Crystal	Space group	Case	Theory	Remark	Result
HfZrO4	P21	Ag_i, chemically ordered alloy	r2SCAN meta-GGA	the guest may have taken a host atom's site; this charge state isn't settled	r_min(Ag–O), charge state q = -3 2.35 angstrom
YAG (Y3Al5O12)	Ia-3d	Ag on Y's site	DD-RSH-CAM	-	r_min(Ag–O), charge state q = +2 2.10 angstrom; off-centre displacement of the Ag atom at charge +2 0.41 angstrom; r_min(Ag–O), charge state q = +1 2.15 angstrom; off-centre displacement of the Ag atom at charge +1 0.28 angstrom; r_min(Ag–O), charge state q = 0 2.11 angstrom; off-centre displacement of the Ag atom at charge 0 0.32 angstrom
Zn2SnO4	P4122	Ag on Zn's site, on the 4a site with 6 O neighbours at a mean 2.13 Å	r2SCAN meta-GGA	this charge state isn't settled	r_min(Ag–O), charge state q = -1 2.29 angstrom; off-centre displacement of the Ag atom at charge -1 0.15 angstrom